Computed values

orthorhombic BaZn₂(BO₃)₂ (P2₁2₁2₁, orthorhombic) by DFT-r2SCAN -> thermal expansion at 300 K (a) 7.0 ppm/K, thermal expansion at 300 K (b) 8.4 ppm/K, thermal expansion at 300 K (c) 7.6 ppm/K
hexagonal Nb₃AsTe₃ (P6₃/m, hexagonal) by DFT-r2SCAN -> thermal expansion at 300 K (a) 7.6 ppm/K, thermal expansion at 300 K (b) 7.6 ppm/K, thermal expansion at 300 K (c) 16.0 ppm/K